We ran DFT-LDA on Cu2SiTe4 (space group I-42m, tetragonal) and found that its mean density of states in a window of roughly ±0.4 eV centred on E_F is 0.603 states/eV per atom.
We ran HSEsol on an Au dopant on a Ni site (AuNi) in RuPt2NiAl4 (space group I4/mmm, tetragonal) (sublattice concentration 1/4) and found that its mean density of states in a window of roughly ±0.4 eV centred on E_F is 0.241 states/eV per atom.